With rev-vdW-DF2, we obtain for the elementary step SiCl3* + * → SiCl2* + Cl* on Rh(100) a Si-Cl bond length in the transition state (breaking bond) of 2.28 Å, a ν‡ (magnitude of the imaginary frequency, fixed slab) of 18 1/cm, a net atomic Bader charges summed over the adsorbate in the transition state of 0.04 e and an E_ZPE(TS) − E_ZPE(IS) of -0.01 eV.